DFT results

Task: estimate the PBEsol result for 2-atom Nb cluster on clean Si(100), p(2×2) asymmetric-dimer reconstruction (lowest form found, unreacted with the surface) (remark: the same calculation in r2SCAN+rVV10 missed its lab check; may include a change of the surface itself; the intact adatom is only metastable; rests on an intact structure that is metastable against reacting with the surface).
Answer: energy gain per atom on clustering of isolated adatoms (positive if clustering is favorable) -0.22 eV and single-atom removal energy, referenced to an isolated adatom on the surface -0.45 eV